Computed values

Calculations on cubic LAO [Pm-3m, no. 221] (biaxially strained by +1% in the (001) plane) with PBE+D3(BJ) (remark: doubtful) yield a hole conductivity effective mass (directional harmonic mean) of 0.915 mₑ.
With PBEsol+U, we obtain for ScCu2GaO4 [P-3m1, no. 164] (biaxially strained by +1.5% in the (0001) plane) (remark: doubtful) a hole conductivity effective mass (directional harmonic mean) of 3.785 mₑ.
Calculations on NaAgH2S2 [Pccm, no. 49] with PBE (remark: doubtful) yield a hole conductivity effective mass (directional harmonic mean) of 1.405 mₑ.
Calculations on Mg4Zn3O7 [R-3m] (+3% uniaxial strain along [1-100], other dimensions held) with r2SCAN yield a hole conductivity effective mass (directional harmonic mean) of 1.297 mₑ, an E(ε) − E(0) of 8.212 meV per atom and a tension-positive uniaxial stress of 9.277 GPa.
Calculations on In5PAs4 [Cm, no. 8] with r2SCAN+D4 (remark: doubtful: the gap is so narrow that the bands may be inverted) yield a hole conductivity effective mass (directional harmonic mean) of 0.052 mₑ.
Calculations on YSc3In2N6 [Cm, no. 8] ([100] axis strained by -2.25%, remaining dimensions unchanged) with WC yield a hole conductivity effective mass (directional harmonic mean) of 0.586 mₑ.
With PBE, we obtain for NaAuClBr [R3m, no. 160] (remark: doubtful) a hole conductivity effective mass (directional harmonic mean) of 0.378 mₑ.
With PBEsol, we obtain for In3Ga2AlP6 [Cm, no. 8] (-1% [100] uniaxial strain) a hole conductivity effective mass (directional harmonic mean) of 0.198 mₑ, an E(ε) − E(0) of 0.917 meV per atom and a tension-positive uniaxial stress of -1.247 GPa.
With LDA, we obtain for WMoO6 [Pm, no. 6] ((001) plane strained biaxially by +2%, remaining dimensions unchanged) (remark: doubtful) a hole conductivity effective mass (directional harmonic mean) of 1.810 mₑ.
With optB88-vdW, we obtain for a sheet of WMoTe4 a hole conductivity effective mass (directional harmonic mean) of 0.551 mₑ.
Experiment gives CdS (P63mc) a hole mass of 0.8 m_e (300 K) and a melting point of 1475 °C, or 1748 K (maximum melting point). With r2SCAN, we obtain for wurtzite cadmium sulphide [P6_3mc, no. 186] a hole conductivity effective mass (directional harmonic mean) of 0.404 mₑ and a melting point of 1554 K.
Calculations on NaLaHf2O6 [Cmmm, no. 65] with PBE (remark: doubtful) yield a hole conductivity effective mass (directional harmonic mean) of 1.599 mₑ.
With PBEsol, we obtain for MnGe3SSe3 [R3m, no. 160] (remark: doubtful: the gap is so narrow that the bands may be inverted) a hole conductivity effective mass (directional harmonic mean) of 0.060 mₑ.
With PBE, we obtain for HfGeO4 [Pnc2] (remark: doubtful) a hole conductivity effective mass (directional harmonic mean) of 1.664 mₑ.
With LDA, we obtain for ScAgBr4 [P2/m, no. 10] (-2.4% [001] uniaxial strain) a hole conductivity effective mass (directional harmonic mean) of 0.957 mₑ.
With PBEsol, we obtain for Cs2SnGeCl6 [Pm, no. 6] (remark: doubtful) a hole conductivity effective mass (directional harmonic mean) of 1.530 mₑ.
With optB88-vdW, we obtain for Mg2ZnO3 [I4/mmm, no. 139] ((001) plane strained biaxially by +1.6%, remaining dimensions unchanged) a hole conductivity effective mass (directional harmonic mean) of 0.929 mₑ, an E(ε) − E(0) of 5.602 meV per atom and an average in-plane stress (σ_xx + σ_yy)/2 (tensile > 0) of 5.504 GPa.
With vdW-DF2, we obtain for Ba3ZrSn2O9 [Pmm2] (on the lattice of Ba3ZrTi2O9) (remark: doubtful) a hole conductivity effective mass (directional harmonic mean) of 1.173 mₑ.
With PBE, we obtain for HfMoO5 [Pm, no. 6] (-3% [100] uniaxial strain) a hole conductivity effective mass (directional harmonic mean) of 2.176 mₑ, an E(ε) − E(0) of 5.419 meV per atom and a tension-positive uniaxial stress of -4.074 GPa.
Calculations on TaNbO5 [I4mm] (at 6 GPa) with PBEsol (remark: doubtful) yield a hole conductivity effective mass (directional harmonic mean) of 1.462 mₑ.
With PBE, we obtain for Sc5InN6 [Cmmm, no. 65] (sheared by +1.5% between the [100] and [001] axes) a hole conductivity effective mass (directional harmonic mean) of 0.362 mₑ, an E(ε) − E(0) of 1.265 meV per atom and a stress in shear of 2.290 GPa.
With LDA, we obtain for WMoS2Se2 [P-6m2, no. 187] a hole conductivity effective mass (directional harmonic mean) of 0.759 mₑ.
With PBE+D3(BJ), we obtain for vacancy-ordered double perovskite Cs2PbCl6 [Fm-3m] (+0.75% uniaxial strain along [111]) (remark: doubtful) a hole conductivity effective mass (directional harmonic mean) of 2.128 mₑ.
With GLLB-SC, we obtain for Sr3Hf2SnO9 [P4/mmm] a hole conductivity effective mass (directional harmonic mean) of 1.948 mₑ.